- HF-treated Si(111) (starting termination of one H per top Si, uptake of 2.6 HF per nm²), recoil ejection of F from the surface, kick along the outward normal to the F atom, which has 1 F-Si bond to the surface and is outermost, 1.15 nm² cell at 0 K, one trajectory after a recoil of 4.881 eV, the departing fragment being the kicked atoms with any ligands that hung on them, less any that have broken away: r2SCAN molecular dynamics drag-back force on the escaping fragment at 7.88 fs 3.06 eV/Å, drag-back force on the escaping fragment at 16.75 fs 4.00 eV/Å, drag-back force on the escaping fragment at 33.25 fs 3.08 eV/Å, drag-back force on the escaping fragment at 55.75 fs 2.98 eV/Å, drag-back force on the escaping fragment at 142.75 fs 1.82 eV/Å
- aluminum (100) (clean starting surface, added chlorine coverage 18.9 nm⁻²), recoil ejection of AlCl2 from the surface, 2.353 eV kick of the AlCl2 group as a whole away from the surface along its normal, attached through 2 Al-Cl bonds, Al 1.30 Å below the topmost atom, 1.27 nm² cell at 0 K, one trajectory, fragment = kicked atoms with any co-departing ligands, minus dropped ones: r2SCAN molecular dynamics (remark: may be off, as the trajectory didn't conserve energy well) drag-back force on the escaping fragment at 27.34 fs 1.72 eV/Å, drag-back force on the escaping fragment at 58.51 fs 1.59 eV/Å, drag-back force on the escaping fragment at 105.25 fs 0.99 eV/Å, drag-back force on the escaping fragment at 362.38 fs -0.96 eV/Å, drag-back force on the escaping fragment at 557.17 fs 0.06 eV/Å, drag-back force on the escaping fragment at 716.89 fs -0.51 eV/Å
- β-phase Si3N4(0001), clean and reconstructed, recoil ejection of Si from the surface, kick 25° from the outward normal at a random open azimuth to the Si atom, which has 3 Si-N bonds to the surface and lies 0.66 Å below the highest atom, 1.50 nm² cell at 0 K, one trajectory after a recoil of 19.74 eV, the departing fragment being the kicked atoms with any ligands that hung on them, less any that have broken away: r2SCAN molecular dynamics drag-back force on the escaping fragment at 44.63 fs 3.88 eV/Å, drag-back force on the escaping fragment at 58.71 fs 5.84 eV/Å, drag-back force on the escaping fragment at 76.83 fs 4.17 eV/Å, drag-back force on the escaping fragment at 93.91 fs 4.38 eV/Å
- reconstructed clean monoclinic HfO2(001) in which each replaced O then gave way to 2 Br, at 0.9 per nm², recoil ejection of HfBr from the surface, kick along the outward normal to the group HfBr as a whole with ligands that it shared with its neighbours, which has 4 Hf-O and 1 Hf-Br bonds to the surface and whose Hf lies 1.93 Å below the highest atom, 1.06 nm² cell at 0 K, one trajectory after a recoil of 22.05 eV, the departing fragment being the kicked atoms with any ligands that hung on them, less any that have broken away: r2SCAN molecular dynamics drag-back force on the escaping fragment at 118.91 fs 2.35 eV/Å, drag-back force on the escaping fragment at 142.34 fs 4.64 eV/Å, drag-back force on the escaping fragment at 175.34 fs 1.91 eV/Å, drag-back force on the escaping fragment at 211.34 fs -0.74 eV/Å, drag-back force on the escaping fragment at 250.34 fs 0.72 eV/Å
- AlN(0001), with NH2 on three in four of the top Al atoms and NH3 on the rest, recoil ejection of Al(NH2) from the surface, kick along the outward normal to the group Al(NH2) as a whole, which has 3 Al-N bonds to the surface and whose Al lies 2.42 Å below the highest atom, 1.00 nm² cell at 0 K, one trajectory after a recoil of 13.92 eV, the departing fragment being the kicked atoms with any ligands that hung on them, less any that have broken away: r2SCAN molecular dynamics (remark: may be off, as the trajectory didn't conserve energy well) drag-back force on the escaping fragment at 372.81 fs 1.72 eV/Å, drag-back force on the escaping fragment at 416.59 fs 1.11 eV/Å